Simulation summary

r2SCAN on HSE06 geometries predicts that the Mg-S pair (Mg_Si–S_C) in 4H-silicon carbide [P63mc] (4H polytype, charge +1, spin 1/2, on the quasi-cubic site of C and the quasi-cubic site of Si, about C1 symmetry, nucleus: Si with 4 C at 1.85 to 1.90 Å, 1.85 Å from the atom with the most spin) (remark: the isotropic part lacks core polarization) has an isotropic ²⁹Si hyperfine coupling a of 22.8 MHz and an axial ²⁹Si hyperfine coupling b (A∥ = a + 2b) of -0.36 MHz.

r2SCAN on HSE06 geometries predicts that Bi on Si's site next to interstitial N in diamond cubic Si [Fd-3m] (charge +1, spin 1/2, about Cs symmetry, nucleus: Si with 4 Si at 2.34 to 2.36 Å, 3.73 Å from the atom with the most spin, mean of 2 alike) (remark: sensitive to the k-mesh; the isotropic part lacks core polarization) has an isotropic ²⁹Si hyperfine coupling a of -22.3 MHz and an axial ²⁹Si hyperfine coupling b (A∥ = a + 2b) of -3.39 MHz.

PBEsol on HSE06 geometries predicts that the C-Ti pair (C_Si–Ti_Si) in beta-silicon nitride (charge +1, spin 1/2, about C1 symmetry, nucleus: Si with 4 N at 1.72 to 1.73 Å, 1.72 Å from the atom with the most spin, the lower in isotropic coupling's size of 2 such) (remark: the isotropic part lacks core polarization) has an isotropic ²⁹Si hyperfine coupling a of 23.6 MHz and an axial ²⁹Si hyperfine coupling b (A∥ = a + 2b) of 0.76 MHz.